Simulation summary

Compound	System	Method	Remark	Equilibrium charge state at EF = E_VBM of monolayer WS2 [e]	Stable defect charge at EC − EF = 0 in 1L WS2 [e]
W_Hf near the a-HfO2/monolayer WS2 interface	d = 5.7 Å from interface 1 into a-HfO2, local coordination 6 × O	TASK	one site in one model; shallow levels aren't counted	2	1